First-principles data

| Compound | Space group | System | Method | Remark | Result |
|---|---|---|---|---|---|
| gas-phase silylation Ni(dmap)2 + SiH2Cl2 → Ni(SiHCl2)(dmap) + Hdmap | - | Hdmap: 1-dimethylamino-2-propanol, dmap: 1-dimethylamino-2-propoxide | transition-state theory with Eckart tunneling on ωB97M-V//ωB97X-D3(BJ) (ωB97X-V for some structures) | not checked against measurements; needs a change of spin, so may be far slower; another path, which needs no crossing of spins, may set the rate | log10(k_∞/cm³ molecule⁻¹ s⁻¹) at 100 °C on the triplet surface -23.1; log10(k_∞/cm³ molecule⁻¹ s⁻¹) at 200 °C on the triplet surface -20.6; log10(k_∞/cm³ molecule⁻¹ s⁻¹) at 300 °C on the triplet surface -19.5; log10(k_∞/cm³ molecule⁻¹ s⁻¹) at 400 °C on the triplet surface -18.8 |
| carborundum | F4̄3m | in compression along [100], other stresses relaxed | DFT-PBEsol | - | compressive load per unit instantaneous area at 0.8% axial shortening 2.49 GPa; compressive load per unit instantaneous area at 2% axial shortening 6.11 GPa; compressive load per unit instantaneous area at 4% axial shortening 11.7 GPa; compressive load per unit instantaneous area at 6% axial shortening 16.7 GPa; compressive load per unit instantaneous area at 8% axial shortening 21.2 GPa; compressive load per unit instantaneous area at 10% axial shortening 25.1 GPa |
| OH⁻-mediated Si–Ge bond breaking with N(CH₃)₄⁺ participation in the SiGe model compound SiH(OH)₂-GeH₃ in water | - | 3 further explicit waters, etchant at 1 mol/L, its parts already together, associative path | r2SCAN-D4/SMD//B3LYP-D4 | this method missed its lab check; the change with temperature is unreliable; ωB97M-V's barriers for Ge and SiGe are far above those from measured etch rates | log10 of the reaction rate per bond in 1/s from the Eyring equation at 80 °C with the preassociated etchant complex at 1 M 6.0 |
| hafnium dioxide | Pca2₁ | zirconium–oxygen complex (Zr_Hf–Oᵢ), charge -1, spin 1/2, about C1 symmetry, nucleus: O with 1 O at 2.00 Å, 2 Hf at 2.06 to 2.07 Å and 1 Zr at 2.32 Å, part of the defect, 2.0 Å from the atom with the most spin | PBEsol on HSE06 geometries | this charge is never the stable one; the electron may be partly the host's own | ¹⁷O hyperfine coupling (A_xx + A_yy + A_zz)/3 -66.3 MHz; ¹⁷O anisotropic hfi parameter (A∥ − a)/2 -56.2 MHz; nuclear quadrupole coupling constant of ¹⁷O -5.97 MHz; spin-up minus spin-down electron count in the atom's Voronoi cell 0.354 electrons |
| HCOOH(ads) → HCOO(ads) + H(ads) on Mo(321) at a N(CH₃)₂ precoverage of 3.6 nm⁻² | - | 1.11 nm² cell | r2SCAN+rVV10//rev-vdW-DF2 | the same calculation in rev-vdW-DF2 missed its lab check on clean surfaces' barriers | activation energy (E_a) relative to the adsorbed reactant state 0.49 eV; E_a of the reverse step, with the products adsorbed apart as the reference 2.09 eV; TS energy shift, covered minus clean surface, gas-referenced 0.13 eV |
| gold | Fm3̄m | chlorine in an interstitial position (Clᵢ), under 1 bar each of HCl and H2, if no compound forms | r2SCAN+rVV10 on rescaled r2SCAN geometries | not checked against measurements; the small cell strains the interstitial, raising its energy | common logarithm of the equilibrium Cl-to-host atom ratio in solid solution at 100 °C -58.2; common logarithm of the equilibrium Cl-to-host atom ratio in solid solution at 400 °C -34.4; common logarithm of the equilibrium Cl-to-host atom ratio in solid solution at 800 °C -23.2 |
| zinc telluride | - | chlorine-for-tellurium substitution (ClTe), net spin 1 μB at charge 0 and 0 μB at charge -1 | DFT-r2SCAN | one charge is never the lowest (negative U); from an extrapolated curve; such values missed their lab check | reorganisation energy λ for q = -1, starting at the q = 0 equilibrium geometry 1.56 eV |
| rock salt zirconium mononitride | Fm3̄m | indium–vacancy pair moving on the zirconium sublattice, path: the lowest for long-range travel | DFT-PBEsol | a rival form or path lies close; not checked against measurements | E_m(ΔV/V_0 = -1.5%, hydrostatic strain) 4.646 eV; E_m(ΔV/V_0 = +1.5%, hydrostatic strain) 4.260 eV; E_m at -2% biaxial (001) in-plane strain, most favourable orientation 4.674 eV; E_m at +2% biaxial (001) in-plane strain, most favourable orientation 3.912 eV; E_m under [100] uniaxial stress at -1% strain (most favourable orientation) 4.472 eV; E_m under [100] uniaxial stress at +1% strain (most favourable orientation) 4.336 eV |